Calculated properties

A Zn atom (bonded to 4 O; to 5 O without the defect; 2.31 Å from the defect) at an O vacancy holding one H (charge +1; as H on metal; the missing O was bonded to 1 In and 3 Zn; nearest metals Zn at 1.9 Å, Zn at 1.9 Å, Zn at 2.3 Å, In at 2.4 Å and Ga at 3.6 Å) in InGaZnO<sub>4</sub> (amorphous, quench rate = 270 K/ps) was studied in LAK on r2SCAN geometries (remark: such values missed their lab check; a learned potential made the glass), where its ⁶⁷Zn C_Q equals 32.5 MHz.
Within LAK on r2SCAN geometries, a Zn atom (bonded to 4 O; 3.64 Å from the defect) at an O vacancy holding one H (charge -1; as H on metal; the missing O was bonded to 4 Zn; nearest metals Zn at 1.3 Å, Zn at 1.7 Å, Zn at 1.7 Å, Zn at 2.8 Å and In at 3.3 Å) in In-Zn-O in the amorphous phase (In:Zn at. ratio 1:3) (remark: such values missed their lab check; a learned potential made the glass; it may ionize in a larger cell; metals trap two of the electrons, and in HSE06 such forms are almost never as stable as charge +1; includes a lasting rearrangement of the glass) is found to have a ⁶⁷Zn C_Q of 28.5 MHz.